Computed values

CoLaPdSb2 [#129], (1 1 0) surface plane, 6.8 Å film | DFT-HSE06 | theoretical E_gap 0.0 eV